Simulation summary

formula & symmetry & system & method & cell volume per atom [Å3/atom] \\
\hline
CuF3 & R-3c & -1.2% biaxial strain in the (10-10) plane & hybrid DFT (HSE06) & 12.4 \\
SnGe$_4$Se$_4$Te & R3m & -0.75% biaxial strain in the (0001) plane & hybrid DFT (HSE06) & 24.9 \\
AgGeSb & F$\bar{4}$3m & - & PET-OMAD-S (machine-learned potential) & 22.9 \\
RbBrF$_2$ & P6$_3$/mmc & +1% biaxial strain in the (0001) plane & SevenNet-0 (machine-learned potential) & 28.5 \\
BaLaNO & R3m & +0.5% biaxial strain in the (10-10) plane & PBEsol+D4 & 19.2 \\
SnSi5 & P2/m & - & PET-OMAD-S (machine-learned potential) & 22.0 \\
K$_2$Pb$_2$S$_3$ & C2/m & - & DFT (LDA) & 30.8 \\
KAcSeTe & R3m & - & DFT (r2SCAN) & 38.1 \\
HfTi$_3$C$_2$ & Pm & - & DFT (r2SCAN) & 14.0 \\
CsK$_2$RbAu$_2$P$_2$ & Pm & +2% biaxial strain in the (001) plane & hybrid DFT (HSE06) & 32.0 \\
YTaGa & P4/nmm & - & DFT (LDA) & 20.5 \\
W$_2$TaNbC$_4$ & Pmmm & - & hybrid DFT (HSE06) & 10.6 \\
Mg$_2$CuAlSe$_4$ & I$\bar{4}$2m & +1.5% biaxial strain in the (100) plane & hybrid DFT (HSE06) & 24.4 \\
IrCu$_2$ & P$\bar{3}$m1 & - & vdW-DF-C09 & 12.6 \\
Hf$_5$GeN$_8$ & R$\bar{3}$m & - & DFT (PBEsol) & 12.6 \\
InAl3P2SbAs & Amm2 & - & PET-MAD-S 1.6 (machine-learned potential) & 24.4 \\
BaSr$_2$Al$_4$O$_9$ & R$\bar{3}$m & - & DFT (r2SCAN) & 11.3 \\
YAuIn5 & P4/mmm & - & hybrid DFT (HSE06) & 24.5 \\
Ga$_2$PSb & C2/m & - & BEEF-vdW & 21.2 \\
InSb$_3$Se$_3$Te$_3$ & Pm & - & r²SCAN+rVV10+SOC & 29.7 \\
K3Pr2YS6 & C2/m & - & DFT (r2SCAN) & 27.3 \\
Al$_3$BP$_3$Sb & Amm2 & - & DFT (r2SCAN) & 20.1 \\
CaGe$_4$O$_9$ & C2 & +0.5% biaxial strain in the (010) plane & MACE-MPA-0 (machine-learned potential) & 12.7 \\
PdPtAgGa & I4/mmm & +2% biaxial strain in the (001) plane & HISS & 15.5 \\
Zr$_2$W$_2$C$_3$ & R$\bar{3}$m & - & DFT (PBEsol) & 12.4 \\
Pb$_2$SSe & I4$_1$/amd & at 2 GPa & HSE03 & 27.1 \\
HfSnO$_4$ & I$\bar{4}$m2 & -0.8% biaxial strain in the (110) plane & vdW-DF3-opt2 & 14.0 \\
Mg$_4$Zn$_4$S$_5$Se$_3$ & P3m1 & - & DFT (LDA) & 21.7 \\
Al1 In1 O6 W1 & P$\bar{3}$1c & +3% biaxial strain parallel to (0001) & MACE-MPA-0 (machine-learned potential) & 11.8 \\
LaAgMgIn$_4$ & P4/mmm & - & PET-OMAD-S (machine-learned potential) & 24.6 \\
Zr$_3$Ta$_3$SiAs$_2$ & P$\bar{6}$2m & - & SevenNet-0 (machine-learned potential) & 18.4 \\
YHBrI & P6$_3$mc & -2% uniaxial strain along [0001] & HSE06+D3 & 24.4 \\